DFT results

Formula & Space group & System & Functional & Remark & Result \\
\hline
La2NiZnO6 & C2/m & - & PET-OMat-S (machine-learned potential) & without LO-TO splitting & highest zone-center phonon frequency 568 cm⁻¹ \\
PdCo & #51 & +3% biaxial strain in the (001) plane & GGA-PBEsol & - & longest distance from Co to its first shell of neighbours 2.716 Å; strain normal to the (001) plane -2.552 % \\
Ba3BiAs4 & Immm & - & optB88-vdW & doubtful & density of states within about 0.2 eV of the Fermi level 0.385 states/eV per atom \\
FeIr2 & P-3m1 & spins up-up-down & HSE & - & net magnetic moment 0.39 μB per atom \\